Computed values

When Ga2Si2O7 (C2/m) is calculated with PBEsol, the bulk modulus is 185 GPa.
We ran PBEsol on CuOTeY (P4/nmm, #129) and found that its electron effective mass is 1.14 electron masses.
When Nb2BAs (P63/mmc) is calculated with r2SCAN, the phonon-limited resistivity at 300 K is 32 μΩ cm.
When SeTe₇W₄ (Cm, #8) (-1.6% uniaxial strain along [001]) is calculated with optB88-vdW, the calculated smallest direct gap is 0.966 eV.
When AlCl₆Cs₂Li (Fm3̄m, #225) is calculated with vdW-DF-cx, the Poisson's ratio (Hill average) is 0.243, the longitudinal speed of sound in a polycrystal is 3.933 km/s, the transverse speed of sound in a polycrystal is 2.291 km/s and the elastic Debye temperature is 260.2 K.
When GaGe2SbSe5 (P3m1) is calculated with optB88-vdW, the volume is 26 Å³ per atom.
We ran HSE06 on AsNi₅Te₂ (I4/mmm, #139) (remark: doubtful: it includes the strain energy of another functional's geometry) and found that its formation energy is -0.2 eV per atom.
We ran HSE06 on AlO₃Sr (Pm3̄m, #221) and found that its density of states within about 0.4 eV of the Fermi level is 0.514 states/eV per atom and its highest zone-centre vibration of the computed cell is 718.9 cm⁻¹.
When C54 Si₂Ti is calculated with HSEsol, the density of states within about 0.2 eV of the Fermi level is 0.279 states/eV per atom.
When Nb4Si3GeS4 (I-42m) (on the lattice of Nb4Si3GeSe4) is calculated with HSE06+D3(BJ), the density of states within about 0.4 eV of the Fermi level is 0.289 states/eV per atom.
When Fe2Pt3Co (C2/m) is calculated with N12, the volume is 13 Å³ per atom.
We ran HSE06 on Sr4Mg2Sb3As (Cm) (remark: doubtful: it includes the strain energy of another functional's geometry) and found that its energy of mixing from Sr2MgSb2 and Sr2MgAs2 in the Cmc21 structure is 4.342 meV/atom.